With r2SCAN, we obtain for an added carbon atom in amorphous MoN (in one cell, at the highest saddle of the easiest endless path, with nearby atoms N 1.95, N 1.97, Mo 2.01, Mo 2.10, Mo 2.15 Å away) (remark: a learned potential made the glass) a lowest (imaginary) vibrational frequency of C in the frozen host, of three modes of 315 cm-1, an intermediate of the three vibrational eigenfrequencies of the C atom in a static host of 415 cm-1 and a highest of the three C vibrational frequencies with host atoms fixed of 685 cm-1.
Calculations on an extra C atom in amorphous Ti47N33O20 (in one cell, at the highest saddle of the easiest endless path, with nearby atoms N 1.83, Ti 1.95, Ti 1.96, Ti 2.11, Ti 2.13 Å away) with r2SCAN (remark: a learned potential made the glass) yield a lowest (imaginary) vibrational frequency of C in the frozen host, of three modes of 378 cm-1, an intermediate of the three vibrational eigenfrequencies of the C atom in a static host of 569 cm-1 and a highest of the three C vibrational frequencies with host atoms fixed of 793 cm-1.